Calculated properties

crystal & system & theory & remark & result \\
\hline
a free-standing (010) film of 8 cation layers cut from non-polar orthorhombic (Pbcn) ZrO2 & indexed on a 5.0 × 5.6 × 5.2 Å cell, bare & HSE06 on r²SCAN+rVV10 geometries & this method missed its lab check; the Pbcn crystal isn't quite a minimum; it may have no barrier to the lower form; only metastable; the k-mesh can miss a band edge & ionisation energy I from bulk E$_{v}$ (mean of top and bottom faces) 5.80 eV \\
vacuum-separated Hf$_{0.5}$Zr$_{0.5}$O$_{2}$ (011) slab containing 8 cation planes and constructed from the nonpolar orthorhombic structure (space group Pbcn) & 3 H$_{2}$O adsorbed on each side of the slab per 38 Å² cell, Hf and Zr on alternating planes, indexed to a 4.9 × 5.7 × 5.2 Å bulk cell & r²SCAN+rVV10 & not checked against measurements; sensitive to the arrangement of H; the k-mesh can miss a band edge & ionization energy (IE) on the side with the higher vacuum energy 6.60 eV; ionization energy of the surface with the lower vacuum level 6.35 eV; E$_{EA}$ on the high-vacuum-level side of the film 1.60 eV; electron affinity relative to the lower of the film's two vacuum levels 1.35 eV; calculated VBM–CBM gap (counting any surface states) 5.00 eV \\